DFT results

According to r²SCAN, an O atom (bonded to 1 In and 2 Ga; 3.38 Å from the defect) at interstitial H (charge +1; as a hydroxyl; nearest metals Ga at 2.4 Å, In at 2.5 Å, Ga at 2.5 Å, Ga at 2.8 Å and Ga at 3.0 Å) in amorphous phase of In-Ga-Zn-O with 2:3:1 cation stoichiometry (remark: such values missed their lab check; a learned potential made the glass; includes a lasting rearrangement of the glass) has a ¹⁷O quadrupole coupling constant (C_Q) of 4.66 MHz and a quadrupolar asymmetry parameter ηQ of 0.37. According to HSE06 on r2SCAN geometries, an O atom (bonded to 4 In; 3.26 Å from the defect) at an O vacancy (charge +2; the missing O was bonded to 3 In; nearest metals In at 2.3 Å, In at 2.3 Å, In at 2.6 Å, In at 3.0 Å and In at 3.5 Å) in amorphous In2O3 (remark: such values missed their lab check; a learned potential made the glass; includes a lasting rearrangement of the glass) has a ¹⁷O quadrupole coupling constant (C_Q) of 3.16 MHz. At the HSE06 on r2SCAN geometries level, an O atom (neighbours Ga at 1.86 Å (which has 4 O), Ga at 1.90 Å (3 O), Ga at 1.92 Å (4 O); 2.38 Å from the defect) at an O vacancy holding one H (charge +1; as H on metal; the missing O was bonded to 2 Ga and 2 Zn; nearest metals Ga at 1.7 Å, Ga at 2.2 Å, Zn at 2.5 Å, Zn at 2.5 Å and Zn at 2.9 Å) in amorphous Ga-Zn-O with Ga:Zn = 2:1 (remark: such values missed their lab check; a learned potential made the glass) shows a ¹⁷O quadrupole coupling constant (C_Q) of 6.31 MHz and a quadrupolar asymmetry parameter ηQ of 0.59. At the HSE06 on r2SCAN geometries level, an O atom (bonded to 2 In and 2 Zn; 3.47 Å from the defect) at an O vacancy (charge 0; the missing O was bonded to 3 In and 1 Zn; nearest metals In at 1.8 Å, In at 2.0 Å, Zn at 2.5 Å, In at 2.7 Å and In at 3.5 Å) in amorphous In-Zn-O with In:Zn = 1:3 (remark: such values missed their lab check; a learned potential made the glass; it may ionize in a larger cell) shows a ¹⁷O quadrupole coupling constant (C_Q) of 2.46 MHz. According to r²SCAN, an O atom (bonded to 3 Ga; 3.03 Å from the defect) at an O vacancy (charge 0; the missing O was bonded to 2 In and 2 Ga; nearest metals Ga at 1.5 Å, In at 1.8 Å, In at 2.2 Å, Ga at 2.5 Å and Ga at 3.7 Å) in amorphous In-Ga-O with In:Ga = 1:2 (remark: such values missed their lab check; a learned potential made the glass) has a ¹⁷O quadrupole coupling constant (C_Q) of 4.15 MHz and a quadrupolar asymmetry parameter ηQ of 0.52. According to r²SCAN, an O atom (bonded to 1 In and 3 Zn at 1.90 to 2.28 Å) in amorphous In-Zn-O with In:Zn = 5:1 (defect-free, quenched sample 3) (remark: such values missed their lab check; a learned potential made the glass) has a ¹⁷O quadrupole coupling constant (C_Q) of 2.03 MHz and a quadrupolar asymmetry parameter ηQ of 0.79. According to LAK on r2SCAN geometries, an O atom (bonded to 1 In, 2 Ga and 1 Zn; 2.49 Å from the defect) at an O vacancy holding one H (charge -1; as H on metal; the missing O was bonded to 1 In, 1 Ga and 2 Zn; nearest metals Zn at 1.3 Å, Ga at 1.9 Å, Zn at 1.9 Å, In at 2.6 Å and Ga at 3.2 Å) in amorphous InGaZnO4 quenched at 3 K/ps (remark: such values missed their lab check; a learned potential made the glass; it may ionize in a larger cell; metals trap two of the electrons, and in HSE06 such forms are almost never as stable as charge +1) has a ¹⁷O quadrupole coupling constant (C_Q) of 3.82 MHz. According to HSE06 on r2SCAN geometries, an O atom (bonded to 3 In and 1 Ga; to 2 In and 1 Ga without the defect; 3.87 Å from the defect) at interstitial H (charge +1; as a hydroxyl; nearest metals In at 2.5 Å, In at 2.6 Å, Ga at 2.6 Å, In at 3.0 Å and In at 3.3 Å) in amorphous In-Ga oxide (In:Ga = 2:1) (remark: such values missed their lab check; a learned potential made the glass) has a ¹⁷O quadrupole coupling constant (C_Q) of -3.50 MHz.